Simulation summary

Q: What does MACE-MPA-0 (machine-learned potential) give for Al15Ag2NiCo3 [Cm]?
A: The energy of formation is -0.1 eV/atom.

Task: estimate the GGA-PBEsol result for Sc3HfZr2Ru3Ir3 [Imm2].
Answer: energy of formation -0.8 eV/atom

Q: What does GGA-PBEsol give for Ni2ZrCaSb2 [R3m]?
A: The energy of formation is -0.8 eV/atom.

Task: estimate the OFR2 result for Ba2CaRuO6 [Fm-3m] (remark: not the ground state).
Answer: energy of formation -2.3 eV/atom

Task: estimate the r²SCAN result for ordered Cs0.5K0.5MgSb0.25As0.75 [I4mm].
Answer: energy of formation -0.8 eV/atom

Task: estimate the r²SCAN result for Cu5Ag4 [P-1].
Answer: energy of formation 0.1 eV/atom

Q: What does r2SCAN+rVV10 give for a 2D sheet of V2PdTe6 [C2/m] (1 monolayer) (remark: doubtful: it includes the strain energy of another functional's geometry)?
A: The energy of formation is -0.3 eV/atom.

Q: What does LDA give for a 2D sheet of TlCaTeI [R3m] (1 monolayer)?
A: The energy of formation is -1.2 eV/atom.

Task: estimate the GGA-PBEsol result for In2Sc4LuY3N10 [C2].
Answer: energy of formation -1.5 eV/atom

Q: What does GGA-PBEsol give for Lu6IrTe2 [P-62m]?
A: The energy of formation is -0.8 eV/atom.

Task: estimate the r2SCAN+rVV10 result for Ba5Ta4O15 [P-3m1] (remark: doubtful: it includes the strain energy of another functional's geometry).
Answer: energy of formation -3.4 eV/atom

Q: What does SCAN+rVV10 give for AuCsClF2 [C2/m] (remark: doubtful: it includes the strain energy of another functional's geometry)?
A: The energy of formation is -1.7 eV/atom.

Q: What does r²SCAN give for Pt9Pd3La2Sb2 [I4/mmm]?
A: The energy of formation is -0.6 eV/atom.

Task: estimate the SevenNet-l3i5 (machine-learned potential) result for HfRuFeGa [F-43m].
Answer: energy of formation -0.4 eV/atom

Task: estimate the AM05 result for Ni8PtCoMn2 [P2/m] (remark: doubtful: it includes the strain energy of another functional's geometry).
Answer: energy of formation 0.0 eV/atom

Task: estimate the HSE result for Hf3Zr4Sc5Co2Bi4 [Amm2].
Answer: energy of formation -0.4 eV/atom